Formula  Space group  Case  Method  Remark  Workfunction [eV]
V1 W3  #65  (010) slab, 6.7 Å film  r²SCAN+SOC  -  4.95
Co1 Fe1  #67  (010) slab, 4.0 Å film  GGA-PBEsol  -  4.95
AuCu3  R-3m  (11-20) surface, 6.7 Å film  GGA-PBEsol  doubtful: the k-mesh, or the interpolation on it, may be too coarse  4.63
S1 Se1 Ti1  #186  sheet, 4 layers  optB88-vdW  doubtful  5.61
N2 V1 W1  #44  (100) slab, 7.0 Å film  GGA-PBEsol  -  4.55
Fe2 Ti1 V1  #123  (110) slab, 6.1 Å film  GGA-PBEsol  -  4.58
CdCl2-type CoCl2  -  sheet, 1 layer  DFT-LDA  -  5.92
Hf1 S2 Se2 Ti1  -  sheet  GGA-PBEsol  -  5.54
Fe1 Li1 P1  #129  (100) slab, 3.7 Å film  GGA-PBEsol  doubtful  4.07
In1 Sb1 Te3  -  Cl substitutional on Te (Cl_{Te}) (next to 3 In and 3 Sb) in a sheet, 1 in 12  PBE+D3(BJ)  -  4.56
ordered TaGa0.5Al0.5  #47  (110) slab, 9.3 Å film  GGA-PBEsol  -  4.82
Rh  -  (110) film, about 8 Å thick, with Cu for the outermost Rh  GGA-PBE  -  4.81